First-principles data

With r2SCAN+rVV10 with HSE06 band edges, we obtain for Imma Zn2SnO4 (001) [spinel (100)] covered by I-42d ZnSnSb2 (100) a hole barrier from ZnSnSb2 into Zn2SnO4 of 2.77 eV and an electron barrier from Zn2SnO4 into ZnSnSb2 of 0.320 eV.
With r2SCAN+rVV10, we obtain for 2L-SrB2Se6 a normal stiffness Kn of 123 GPa/nm, an interfacial shear stiffness of 14.3 GPa/nm and a vdW gap between facing atomic planes of 2.16 Å.